{"formula": "O vacancy near the amorphous HfO2/amorphous InGa3Zn2O8 interface", "case": "2.0 Å into the amorphous HfO2 from interface 1, total charge +1, reaction: H in the O vacancy → the vacancy + H on a nearby anion", "xc": "HSE06 + transition-state theory with a kT/h prefactor", "remark": "one path at one site in one model; may include a change elsewhere in the stack; not checked against measurements", "base-10 logarithm of the zero-point-corrected forward rate in s⁻¹ at 125 °C": -6.1, "base-10 logarithm of the zero-point-corrected forward rate in s⁻¹ at 400 °C": 1.9}